First-principles data

Sc6ZnBi2 (P-62m), (10-10) surface, 20.2 Å film by BEEF-vdW => work function φ 3.56 eV